compound & space group & theory & volume [Å³ per atom] \\
\hline
BaSr$_2$LaO$_4$ & Cm, monoclinic & DFT-r2SCAN & 18 \\